PbCl2-type ThS$_{2}$ by DFT-r2SCAN => strongest infrared line 147 cm-1, strongest infrared line's intensity 578 km/mol, total infrared intensity 1928 km/mol, highest polar longitudinal frequency 343 cm-1
Ag2NiInF7 in Imma by r²SCAN+U and HSE06 => strongest infrared line 483 cm-1, strongest infrared line's intensity 355 km/mol, total infrared intensity 2137 km/mol, highest polar longitudinal frequency 546 cm-1
AgNb$_{2}$O$_{6}$ in P2$_{1}$/c by r²SCAN and HSE06 => strongest infrared line 520 cm-1, strongest infrared line's intensity 2274 km/mol, total infrared intensity 17813 km/mol, highest polar longitudinal frequency 903 cm-1
CaTi(PO$_{4}$)$_{2}$ in C2/c by DFT-r2SCAN => strongest infrared line 916 cm-1, strongest infrared line's intensity 2751 km/mol, total infrared intensity 14201 km/mol, highest polar longitudinal frequency 1208 cm-1
ZrSe$_{2}$S in P2$_{1}$/m by r²SCAN+rVV10 and r²SCAN => strongest infrared line 238 cm-1, strongest infrared line's intensity 504 km/mol, total infrared intensity 972 km/mol, highest polar longitudinal frequency 356 cm-1
KNaSnF$_{6}$ in Pna2$_{1}$ by DFT-r2SCAN => strongest infrared line 556 cm-1, strongest infrared line's intensity 231 km/mol, total infrared intensity 1468 km/mol, highest polar longitudinal frequency 603 cm-1
SrCaYBiO$_{6}$ in P-1 by DFT-r2SCAN => strongest infrared line 554 cm-1, strongest infrared line's intensity 893 km/mol, total infrared intensity 7928 km/mol, highest polar longitudinal frequency 665 cm-1
Ag$_{2}$GaAlO$_{4}$ in P-3m1 by DFT-r2SCAN => strongest infrared line 448 cm-1, strongest infrared line's intensity 1822 km/mol, total infrared intensity 5077 km/mol, highest polar longitudinal frequency 792 cm-1
BaCa$_{6}$O(AsO$_{4}$)$_{4}$ in R-3m by DFT-r2SCAN => strongest infrared line 809 cm-1, strongest infrared line's intensity 2312 km/mol, total infrared intensity 15329 km/mol, highest polar longitudinal frequency 920 cm-1
Ga2Se3 in C2/m by r²SCAN+rVV10 and r²SCAN => strongest infrared line 159 cm-1, strongest infrared line's intensity 372 km/mol, total infrared intensity 980 km/mol, highest polar longitudinal frequency 304 cm-1
BiGaO$_{3}$ in Cm by DFT-r2SCAN => strongest infrared line 258 cm-1, strongest infrared line's intensity 1024 km/mol, total infrared intensity 4350 km/mol, highest polar longitudinal frequency 698 cm-1
Sm$_{3}$CuSiS$_{7}$ in P6$_{3}$ by DFT-r2SCAN => strongest infrared line 259 cm-1, strongest infrared line's intensity 1467 km/mol, total infrared intensity 5131 km/mol, highest polar longitudinal frequency 570 cm-1
Cu3VTe3S in R3m by DFT-r2SCAN => strongest infrared line 420 cm-1, strongest infrared line's intensity 150 km/mol, total infrared intensity 280 km/mol, highest polar longitudinal frequency 425 cm-1
KSbSe$_{2}$ in P-1 by r²SCAN+rVV10 and r²SCAN => strongest infrared line 84 cm-1, strongest infrared line's intensity 184 km/mol, total infrared intensity 831 km/mol, highest polar longitudinal frequency 237 cm-1
BiZn2O2(PO4) in Pnma by DFT-r2SCAN => strongest infrared line 936 cm-1, strongest infrared line's intensity 1182 km/mol, total infrared intensity 6894 km/mol, highest polar longitudinal frequency 1128 cm-1
Cd$_{2}$(SO$_{4}$)(OH)$_{2}$ in C2/c by DFT-r2SCAN => strongest infrared line 3653 cm-1, strongest infrared line's intensity 1113 km/mol, total infrared intensity 6264 km/mol, highest polar longitudinal frequency 3674 cm-1